Simulation summary

1. reaction Al(C2H5)2(acac)* → Al(C2H5)(acac)* + C2H5* on Al/Cu-terminated η2-CuAl(001) (axes b < c < a), acac: acetylacetonate: r²SCAN+rVV10//rev-vdW-DF2 (remark: the same calculation in rev-vdW-DF2 missed its lab check; the saddle has no imaginary mode on a rigid slab) activation energy from the adsorbed reactant 0.42 eV, E<sub>TS</sub> relative to the gas-phase reactant -2.02 eV
2. SiH<sub>3</sub>Cl* dissociation into SiH<sub>3</sub>* and Cl* on Si-terminated CoSi<sub>2</sub>(111) with 5.4 preadsorbed Co atoms per nm², cell cross-section 1.12 nm^2: optB88-vdW//rev-vdW-DF2 (remark: the same calculation in rev-vdW-DF2 missed its lab check on clean surfaces' barriers; an adsorbed state may be short-lived; it may split as it lands; the barrier may be too low, as DFT didn't follow the whole path) activation energy from the adsorbed reactant 0.55 eV
3. the reaction CH3OH* → CH2OH* + H* on Ir(111) precovered with 1.9 acac per nm², 1.61 nm² cell, acac: acetylacetonate: optB88-vdW//rev-vdW-DF2 (remark: the same calculation in rev-vdW-DF2 missed its lab check on clean surfaces' barriers) activation energy from the adsorbed reactant 0.74 eV, reverse barrier referenced to the products adsorbed separately 0.82 eV
4. the reaction Rh(EtCp)(CO)2* → Rh(cyclo[C(CHCH3)CHCHCHCH])(CO)2* + H* on Rh(111) precovered with 10.2 O per nm², 1.57 nm² cell: RPBE//rev-vdW-DF2 (remark: the barrier may be far too high, as the path may not begin at the reactant's lowest pose; the reactant is unbound in this method, so this means little) activation energy from the adsorbed reactant 1.80 eV
5. the reaction Al(CH3)2Cl* → Al(CH3)Cl* + CH3* on Al-terminated θ-CuAl2(001) precovered with 6.8 I per nm², 1.46 nm² cell: RPBE//rev-vdW-DF2 (remark: the saddle has no imaginary mode on a rigid slab; the surface itself rearranges; the layer rearranges into a higher form than its reference, and a lower one may exist) activation energy from the adsorbed reactant 2.30 eV, E<sub>TS</sub> relative to the gas-phase reactant 2.38 eV
6. reaction Ru(CH2CHCH2)2(cod)* → Ru(CH2CHCH2)(CH2CCH2)(cod)* + H* on Ru(0001) precovered with 7.5 CO per nm², 1.59 nm² cell, cod: 1,5-cyclooctadiene: RPBE//rev-vdW-DF2 (remark: the reactant is unbound in this method, so this means little) activation energy from the adsorbed reactant 0.34 eV
7. reaction Al(acac)* → Al* + acac* on Al-terminated Ni2Al3(10-11), acac: acetylacetonate: optB88-vdW//rev-vdW-DF2 (remark: the same calculation in rev-vdW-DF2 missed its lab check) activation energy from the adsorbed reactant 0.87 eV
8. the reaction Hf(HI)NI2* → HfNI2* + HI* on Hf/N-terminated HfN(100): RPBE//rev-vdW-DF2 (remark: freeing the products takes more than this barrier; a reactant or product has no intact minimum) activation energy from the adsorbed reactant 0.15 eV
9. the reaction Si3H8* → SiH3SiHSiH3* + H* on Si-terminated IrSi(011) (axes b < a < c) precovered with 8.9 Cl per nm², 1.57 nm² cell: rev-vdW-DF2 (remark: this method missed its lab check on clean surfaces' barriers) activation energy from the adsorbed reactant 0.64 eV
10. bond scission in SiBr<sub>3</sub>CH<sub>3</sub>* yielding SiBr<sub>2</sub>CH<sub>3</sub>* + Br* on hexagonal MoSi<sub>2</sub>(10-11) terminated by Si atoms: RPBE//rev-vdW-DF2 (remark: the surface itself rearranges; the reactant is unbound in this method, so this means little) activation energy from the adsorbed reactant 1.10 eV
11. the reaction Ni(CH2CHCH2)2* → Ni(CH2CHCH2)(CH2CCH2)* + H* on Ni-terminated δ-Ni2Si(100) (axes b < a < c) precovered with 13.4 Si per nm², 1.05 nm² cell: rev-vdW-DF2 (remark: this method missed its lab check on clean surfaces' barriers; the surface itself rearranges; the barrier may be far too high, as the path may not begin at the reactant's lowest pose; DFT didn't follow the whole path) activation energy from the adsorbed reactant 1.62 eV
12. dissociation of adsorbed SiI<sub>2</sub>N(CH<sub>3</sub>)<sub>2</sub> to adsorbed SiIN(CH<sub>3</sub>)<sub>2</sub> and I on Sc/Si-terminated ScSi(010) (unit cell with c < a < b): optB88-vdW//rev-vdW-DF2 (remark: the same calculation in rev-vdW-DF2 missed its lab check; the saddle is mainly another motion than the bond's breaking; a reactant or product has no intact minimum) activation energy from the adsorbed reactant 0.06 eV
13. the reaction MoCp(CO)2(NO)* → MoCp(CO)2* + NO* on Mo(110) precovered with 9.1 CO per nm², 1.75 nm² cell: rev-vdW-DF2 (remark: this method missed its lab check on clean surfaces' barriers; an adsorbed state may be short-lived; the barrier may be too high, as the path starts above the reactants' lowest state; the saddle has no imaginary mode on a rigid slab; a lower path, on which other bonds change too, may exist) activation energy from the adsorbed reactant 1.72 eV
14. the reaction Al(N(CH3)2)(dmap)* → Al(dmap)* + N(CH3)2* on Al-terminated NiAl(100), dmap: 1-dimethylamino-2-propoxide: RPBE//rev-vdW-DF2 activation energy from the adsorbed reactant 0.59 eV
15. the reaction PF3* → PF2* + F* on Ni/Si-terminated NiSi(010) (axes b < a < c): optB88-vdW//rev-vdW-DF2 (remark: the same calculation in rev-vdW-DF2 missed its lab check) activation energy from the adsorbed reactant 0.47 eV, E<sub>TS</sub> relative to the gas-phase reactant -0.56 eV
16. splitting of Pt(C<sub>2</sub>H<sub>4</sub>)F<sub>5</sub>* into co-products PtF<sub>5</sub>* and C<sub>2</sub>H<sub>4</sub>* on the (111) face of platinum: r²SCAN+rVV10//rev-vdW-DF2 (remark: the same calculation in rev-vdW-DF2 missed its lab check; may include the slab's own magnetism) activation energy from the adsorbed reactant 1.30 eV
17. H loss from cyclo[CH(CH<sub>2</sub>CH<sub>3</sub>)CH<sub>2</sub>CH<sub>2</sub>CH<sub>2</sub>CH<sub>2</sub>]* to the surface, giving cyclo[C(CH<sub>2</sub>CH<sub>3</sub>)CH<sub>2</sub>CH<sub>2</sub>CH<sub>2</sub>CH<sub>2</sub>]* + H*, on Al/Ru-terminated RuAl(110): rev-vdW-DF2 (remark: this method missed its lab check) activation energy from the adsorbed reactant 0.95 eV, E<sub>TS</sub> relative to the gas-phase reactant -0.05 eV
18. the reaction SiH3CH3* → CH3* + SiH3* on Si-terminated tetragonal WSi2(112) precovered with 8.0 Cl per nm², 1.24 nm² cell: r²SCAN+rVV10//rev-vdW-DF2 (remark: the same calculation in rev-vdW-DF2 missed its lab check on clean surfaces' barriers; the surface itself rearranges; the layer rearranges into a lower form than its reference; the layer has a lower arrangement that the search missed; counts from the reactant's rearranged layer; the top may be too high, as its layer is in a higher form than the reactant's; may include a further rebuilding of the surface; only an estimate, as no saddle converged) activation energy from the adsorbed reactant 3.14 eV